DFT results

With r2SCAN+rVV10, we obtain for substitutional defect (CH₃)_Se in an unsupported 2H-WSe₂ monolayer a most stable charge with Fermi level in mid gap of 1 e.
With CCSD(T)//ωB97X-D3(BJ), we obtain for gaseous AlF3(NHMe2) (name: (dimethylamine)trifluoroaluminium) (remark: not checked against measurements; the ion is at best metastable) an anion vertical detachment energy (the anion is in loosely held pieces) of 2.46 eV.
Calculations on a 4-atom Ti cluster on bare TiN(111), ending in Ti (unreacted adsorbed state) with r2SCAN+rVV10 (remark: this method missed its lab check; the slab's magnetism may be an artefact) yield an energy of the heaped or upright form less the flat-lying form of 2.27 eV.
With harmonic transition-state theory on RPBE//rev-vdW-DF2, we obtain for the elementary step Al(CH₃CH(CH₂)CH₃)2(Me-amd)* → Al(CH₃CH(CH₂)CH₃)2* + Me-amd* on the mixed Al/Sc termination of Al₃Sc(111) (Me-amd: N,N'-dimethylacetamidinate) (remark: the reactant is unbound in this method, so this means little) a log10 of the forward rate constant in s⁻¹ (200 °C) of 8.9, a log10 of the forward rate constant in s⁻¹ (300 °C) of 9.5 and a log10 of the forward rate constant in s⁻¹ (400 °C) of 10.0.
Calculations on the reaction cyclo[C(CH2CH3)CH2CH2CHCH]* → EtCpH* + H* on Ru/Si-terminated CsCl-type RuSi(110) (EtCpH: 1-ethylcyclopentadiene) with rev-vdW-DF2 (remark: this method missed its lab check) yield an activation barrier from the adsorbed reactant of 0.76 eV.
With optB86b-vdW, we obtain for a parallel bilayer of GaS in AbbA AbbA stacking (site letters run upward through the stack, cations lowercase and anions uppercase) (remark: not checked against measurements; sensitive to the choice of valence shells) an energy relative to AbbA BccB stacking of 65.21 meV per unit cell and an interlayer spacing between the facing atomic planes of 3.731 Å.
Calculations on an As dopant on an Al site in w-aluminum nitride (q = -2, As relaxed off-site, no electron–phonon scattering, defect density 1e20 cm⁻³, isotropic average) with r2SCAN + T-matrix and Boltzmann transport (remark: this method missed its lab check on dopants that give free carriers; the defect's scattering is probably a little low) yield a lattice thermal conductivity at 300 K (with only the defect's force-constant change) of 112 W/(m K).
Calculations on gaseous Cr(vtms)(CO)5 (vtms: vinyltrimethylsilane) with PBE0-D3(BJ) yield a dipole moment of 3.27 D, a HOMO energy of -6.72 eV, a computed HOMO-LUMO gap of 5.46 eV, a zero-point energy of 524.5 kJ/mol, a standard entropy at 298 K of 631 J/(mol K) and a harmonic wavenumber of the strongest infrared band of 2074 cm-1.
With r2SCAN, we obtain for Si dangling-bond defect of the Si_2O≡Si type near the interface of HfO₂ on Si(001) (0.5 Å inside the Si from interface 1, where its top (001) surface meets HfO₂) (remark: one site in one model; the same calculation in HSE06 failed its lab check) a transition level above valence band of Si (+1/0) of 0.00 eV.
Calculations on a Ga atom (neighbours O at 1.82, 1.87 and 1.94 Å; nearest metal Zn at 2.80 Å; 2.2 Å from the defect) with the most spin in its sphere at an O vacancy (charge +1; the missing O was bonded to 1 In and 2 Ga; nearest metals In at 2.1 Å, Ga at 2.2 Å, Ga at 2.4 Å, Ga at 3.2 Å and In at 3.8 Å) in amorphous In-Ga-Zn-O (In:Ga:Zn = 3:2:1) with HSE06 on r2SCAN geometries (remark: not checked against measurements; a learned potential made the glass; this method's Ga and In couplings were 30 to 70% too small in two measured radicals; the isotropic part lacks core polarization; this form is never the stable one in HSE06) yield an isotropic ⁶⁹Ga hyperfine coupling of 3248 MHz, a principal ⁶⁹Ga hyperfine value (smallest in size) of 3167 MHz, a principal ⁶⁹Ga hyperfine value (middle in size) of 3168 MHz and a principal ⁶⁹Ga hyperfine value (largest in size) of 3409 MHz.
With transition-state theory on rev-vdW-DF2//r2SCAN+rVV10, we obtain for the reaction [C4H11O3P]* + Ru(dmbd)(CO)3 → [C4H11O3P]Ru(dmbd)(CO)2* + CO (Ru(dmbd)(CO)3 = tricarbonyl(2,3-dimethylbutadiene)ruthenium) at a full inhibitor layer of butylphosphonic acid (bound by BuPO3H2 → PC4H10O3* + ½ H2; 5.7 per nm²), less one molecule per cell, on bare Ru(0001) surface (A = 1.57 nm², P = 10 Pa) (remark: not checked against measurements; a higher saddle may lie on the way; a spectator ligand has slipped on or left its metal; the reference layer relaxed to a lower form; with estimated vibrations) a log10 of the net rate per site in s⁻¹, ignoring competing reactions (150 °C) of -35.9, a log10 of the net rate per site in s⁻¹, ignoring competing reactions (250 °C) of -29.6 and a log10 of the net rate per site in s⁻¹, ignoring competing reactions (350 °C) of -25.2.
Calculations on a regular near-interface Si–Si bond in SiO₂/Si(110) model 2 (Si side of interface 2, 1.9 Å in, 1×O + 3×Si bonding) with HSE06 (remark: one site in one model; shallow levels aren't counted) yield a stable charge across the gap of Si of 0.00 e.
With ωB97M-V/C-PCM//B3LYP-D4, we obtain for the aqueous cleavage of the Sc-N bond of Sc(OH)2(H2O)-NHSc(OH)2(H2O) (a cluster model of ScN) by HF with H3O⁺ (3 further explicit waters, etchant at 1 mol/L, its parts already together, a path on which the metal first binds the new group) (remark: this method missed its lab check; no saddle was found, so a constrained structure stands in for it; includes the metal's uptake of water; the metal may hold too few waters; forms with a further bridge, which can be much lower, were left out) a Gibbs energy of the second transition state relative to the separated reactants (Sc-N breaks, 25 °C) of -137.1 kJ/mol.
Calculations on the gas-phase dissociation Al(CH2tBu)Cl2 → Al(CH2tBu)Cl + Cl with r2SCAN-D4//ωB97X-D3(BJ) (remark: not checked against measurements) yield a bond dissociation energy at 0 K of 5.00 eV.
Calculations on (cyclopentadienyl)tris(dimethylamido)hafnium adsorbed on a full inhibitor layer of pyrrole (bound by pyrrole → C4H4N* + ½ H2; 4.0 per nm²) on bare Cu(111) surface (A = 1.48 nm², P = 10 Pa) with transition-state theory on rev-vdW-DF2//r2SCAN+rVV10 (remark: not checked against measurements; with estimated vibrations) yield a log10 of the equilibrium fractional coverage by the intact molecule, ignoring reactions (250 °C) of -8.2.
With DLPNO-CCSD(T)/CBS//B3LYP-D4 plus ωB97M-V/SMD solvation, we obtain for the aqueous cleavage of the Si-N bond of SiF3-N(SiH3)2 (a cluster model of silicon nitride) by HF with H3O⁺ (3 further explicit waters, etchant at 1 mol/L, its parts already together, an alternative to the lowest path found, associative path) (remark: this method missed its lab check; ωB97M-V's Si-N barriers are far below those from measured etch rates) a Gibbs energy barrier at 25 °C (largest rise from the reactants or any minimum reached first) of 53.8 kJ/mol.
Calculations on a Si dangling bond (backed by two Si and one Ge, a model of the Pb1 centre) near the interface of SiO₂ layer on Si₀.₅Ge₀.₅(001) strained to match silicon in-plane (1.0 Å into the Si0.5Ge0.5 from interface 1, total charge 0, reaction: Si-H → bare Si + H in a nearby bond) with HSE06 + transition-state theory with a kT/h prefactor (remark: one path at one site in one model; this method missed its lab check) yield a log10 of the zero-point-corrected forward rate per second (at 125 °C) of -19.8, a log10 of the zero-point-corrected forward rate per second (at 400 °C) of -6.2, a log10 of the zero-point-corrected reverse rate per second (at 125 °C) of 5.2 and a log10 of the zero-point-corrected reverse rate per second (at 400 °C) of 8.6.
Calculations on an O atom (bonded to 3 In; 3.30 Å from the defect) at interstitial H (charge -1; as H on metal; nearest metals In at 1.7 Å, In at 2.0 Å, Ga at 3.2 Å, Ga at 3.5 Å and In at 3.5 Å) in amorphous indium gallium oxide with an atomic In:Ga ratio of 1:1 with HSE06 on r2SCAN geometries (remark: such values missed their lab check; a learned potential made the glass; usually not the lowest form at this charge; includes a lasting rearrangement of the glass) yield a quadrupole coupling C_Q of ¹⁷O of 4.48 MHz.
With HSE06 + one-dimensional multiphonon theory, we obtain for a N dopant on an O site in monoclinic hafnia (O site with 3 Hf ligands, mean bond length 2.08 Å, net spin moment 1 μB when the charge is +2 and 0 μB when it is +1, metastable geometry at charge +2) (remark: one charge is never the lowest (negative U); the host also self-traps holes; from an extrapolated curve; such values missed their lab check badly, and real capture can be far faster) a direct multiphonon capture cross-section at 300 K (hole capture at charge +1) of 1e-17 cm², a direct multiphonon capture cross-section at 150 K (hole capture at charge +1) of 1.4e-18 cm², a direct multiphonon capture cross-section at 450 K (hole capture at charge +1) of 2.5e-17 cm², a direct multiphonon capture coefficient at 300 K (hole capture at charge +1) of 6.7e-11 cm³/s and an activation energy of the capture cross-section near 300 K (hole capture at charge +1) of 0.06 eV.
Calculations on an N atom (bonded to 5 Ti at 2.08 to 2.14 Å; in the electrode's outer plane against the amorphous SiO2) in a stack of junction of amorphous HfO₂ and amorphous SiO₂ between TiN(001) slabs with its oxygen content raised by 1.7 atoms per square nanometer with r2SCAN ΔSCF (remark: atoms' shifts narrowly missed their lab check; one small model of the interface) yield a core-level N 1s binding energy (from the Fermi level, calibrated to one measured line) of 396.56 eV and a core-level N 1s binding-energy shift (relative to the mean line inside the electrode) of -0.61 eV.
With PBE0-D3(BJ), we obtain for gaseous La(OEt)3 a La-O distance (centre to ligand) of 2.143 Å, an intrinsic atomic orbital charge on the central La of 1.24 e and a Bader charge on the central La of 2.15 e.
Calculations on a C dopant on a Si site complexed with a C dopant on an O site in alpha-quartz silicon dioxide (charge -1, spin 1/2, about C1 symmetry, nucleus: Si with 3 O at 1.63 to 1.66 Å and 1 C at 1.85 Å, 1.85 Å from the atom with the most spin) with DD-PBE0 on HSE06 geometries (remark: this charge is never the stable one) yield a net spin on the atom (in its Voronoi cell) of 0.027 electrons.
Calculations on an O atom (bonded to 2 In and 1 Ga at 1.84 to 2.16 Å) in low-density a-InGaZnO₄ (ρ = 4.75 g/cm³) (pristine, quenched model 3) with HSE06 on r2SCAN geometries (remark: such values missed their lab check; a learned potential made the glass) yield a quadrupole coupling C_Q of ¹⁷O of 6.16 MHz.
With ωB97M-V/SMD//B3LYP-D4, we obtain for Si–O bond scission in aqueous SiF₃-OSi(OH)₃, a molecular model of SiO₂, by H2O with the aid of H₃PO₄ (3 added explicit waters, c(etchant) = 1 mol/L, along the associative path) (remark: this method missed its lab check) a Gibbs energy barrier at 25 °C (largest rise from the reactants or any minimum reached first) of 39.8 kJ/mol, a log10 of the Eyring rate per bond in s⁻¹ (25 °C, 1 mol/L of etchant) of 5.8 and a log10 of the second-order Eyring rate constant per bond in L mol⁻¹ s⁻¹ (25 °C, dilute limit) of 5.8.